DFT results

We ran SevenNet-l3i5 (machine-learned potential) on V2ZnPd5 (I4/mmm) and found that its E<sub>f</sub> is -0.2 eV atom⁻¹.
We ran r2SCAN on InSnIBr<sub>2</sub> (C2/m, no. 12) and found that its E<sub>f</sub> is -0.8 eV atom⁻¹.
We ran AM05 on NaScSe<sub>2</sub> (R-3m, no. 166) and found that its E<sub>f</sub> is -1.6 eV atom⁻¹.
When In<sub>2</sub>AlNP<sub>2</sub> (P3m1, no. 156) is calculated with BLYP (remark: doubtful: it includes the strain energy of another functional's geometry), the E<sub>f</sub> is -0.3 eV atom⁻¹.
When VNi3Se4 (P-43m) is calculated with PET-OMat-S (machine-learned potential), the E<sub>f</sub> is -0.5 eV atom⁻¹.
We ran SG4 on CsCd<sub>4</sub>P<sub>2</sub>As (P4/mmm, no. 123) and found that its E<sub>f</sub> is -0.2 eV atom⁻¹.
When Bi<sub>8</sub>Te<sub>3</sub>S<sub>9</sub> (Pm, no. 6) is calculated with PET-OMAD-S+D3(BJ) (machine-learned potential), the E<sub>f</sub> is -0.4 eV atom⁻¹.
We ran PBEsol on Al<sub>4</sub>GeSnO<sub>10</sub> (Amm2, no. 38) and found that its E<sub>f</sub> is -2.5 eV atom⁻¹.
When Sr<sub>4</sub>CdHgP<sub>2</sub>As<sub>2</sub> (Pm, no. 6) is calculated with r2SCAN, the E<sub>f</sub> is -1.0 eV atom⁻¹.
When ScNbS<sub>4</sub> (P2/c, no. 13) is calculated with PBEsol, the E<sub>f</sub> is -1.2 eV atom⁻¹.
We ran r²SCAN+rVV10 on HfPdCuSi<sub>2</sub> (I-4m2, no. 119) and found that its E<sub>f</sub> is -0.6 eV atom⁻¹.
When MgZnS<sub>2</sub> (I-42d, no. 122) is calculated with vdW-DF-cx (remark: doubtful: it includes the strain energy of another functional's geometry), the E<sub>f</sub> is -1.2 eV atom⁻¹.
We ran r2SCAN on Cs<sub>4</sub>Cu<sub>3</sub>Ag (Pmm2, no. 25) and found that its E<sub>f</sub> is 0.3 eV atom⁻¹.
We ran LDA on potassium germyl (R3m, no. 160) and found that its E<sub>f</sub> is -0.3 eV atom⁻¹.
We ran SevenNet-0 (machine-learned potential) on TaNbRu4Ni2 (I4/mmm) and found that its E<sub>f</sub> is -0.1 eV atom⁻¹.
We ran PBEsol on Rh3Ru (Pm-3m) and found that its E<sub>f</sub> is 0.0 eV atom⁻¹.